Computed values

With optB88-vdW//rev-vdW-DF2, we obtain for atomic O adlayer on Ir(100) (surface cell area 1.19 nm²) a mean energy of formation per adsorbate from O<sub>2</sub>(g) at 14.3 per nm² of -1.56 eV and a mean energy of formation per adsorbate from O<sub>2</sub>(g) at 15.9 per nm² of -1.25 eV.
With RPBE//rev-vdW-DF2, we obtain for a layer of adsorbed C<sub>2</sub>H<sub>5</sub> on Al-terminated D0₂₃-ZrAl<sub>3</sub>(110) (surface cell area 1.47 nm²) (remark: not checked against measurements; the surface itself rearranges; at best metastable in rev-vdW-DF2; may be far too high, as forms that rebuild the surface were set aside) a mean reaction energy per adsorbate for forming the adlayer from CH<sub>4</sub>(g) and H<sub>2</sub>(g), at 8.8 nm⁻² of 2.50 eV and a mean reaction energy per adsorbate for forming the adlayer from CH<sub>4</sub>(g) and H<sub>2</sub>(g), at 10.2 nm⁻² of 2.86 eV.
Calculations on an adlayer of CuCp on Al/Cu-terminated η2-CuAl(001) (axes b < c < a) (1.23 nm² cell) with RPBE//rev-vdW-DF2 (remark: not checked against measurements) yield an average formation energy per adsorbate with respect to solid Cu, CH<sub>4</sub> gas and H<sub>2</sub> gas, 0.8 adsorbates/nm² of 6.39 eV, an average formation energy per adsorbate with respect to solid Cu, CH<sub>4</sub> gas and H<sub>2</sub> gas, 1.6 adsorbates/nm² of 6.51 eV, an average formation energy per adsorbate with respect to solid Cu, CH<sub>4</sub> gas and H<sub>2</sub> gas, 2.4 adsorbates/nm² of 6.57 eV, an average formation energy per adsorbate with respect to solid Cu, CH<sub>4</sub> gas and H<sub>2</sub> gas, 3.2 adsorbates/nm² of 6.66 eV, an average formation energy per adsorbate with respect to solid Cu, CH<sub>4</sub> gas and H<sub>2</sub> gas, 4.1 adsorbates/nm² of 7.10 eV and an average formation energy per adsorbate with respect to solid Cu, CH<sub>4</sub> gas and H<sub>2</sub> gas, 4.9 adsorbates/nm² of 7.39 eV.
Calculations on an adlayer of Cp on Al/Cu-terminated θ-CuAl2(101) (surface cell area 1.41 nm²) with rev-vdW-DF2 (remark: not checked against measurements) yield a mean reaction energy per adsorbate for forming the adlayer from CH<sub>4</sub>(g) and H<sub>2</sub>(g), at 0.7 nm⁻² of 5.19 eV, a mean reaction energy per adsorbate for forming the adlayer from CH<sub>4</sub>(g) and H<sub>2</sub>(g), at 1.4 nm⁻² of 5.22 eV, a mean reaction energy per adsorbate for forming the adlayer from CH<sub>4</sub>(g) and H<sub>2</sub>(g), at 2.1 nm⁻² of 5.28 eV, a mean reaction energy per adsorbate for forming the adlayer from CH<sub>4</sub>(g) and H<sub>2</sub>(g), at 2.8 nm⁻² of 5.31 eV, a mean reaction energy per adsorbate for forming the adlayer from CH<sub>4</sub>(g) and H<sub>2</sub>(g), at 3.6 nm⁻² of 5.48 eV and a mean reaction energy per adsorbate for forming the adlayer from CH<sub>4</sub>(g) and H<sub>2</sub>(g), at 4.3 nm⁻² of 5.59 eV.
Calculations on an adlayer of Cp on Si/Ti-terminated Ti5Si3(0001) (1.44 nm² cell) with RPBE//rev-vdW-DF2 (remark: not checked against measurements; the surface itself rearranges; the program warned about an electronic state) yield a mean reaction energy per adsorbate for forming the adlayer from CH<sub>4</sub>(g) and H<sub>2</sub>(g), at 2.8 nm⁻² of 6.17 eV.
With r2SCAN+rVV10//rev-vdW-DF2, we obtain for an adlayer of acac on Al-terminated Ni2Al3(10-11) (1.93 nm² cell, acac: acetylacetonate) (remark: not checked against measurements; at best metastable in rev-vdW-DF2; a forced packing, past saturation) an adlayer energy of formation normalized per adsorbate, 4.1 adsorbates per nm², reference gases CH<sub>4</sub>, H<sub>2</sub>O and H<sub>2</sub> of 3.91 eV.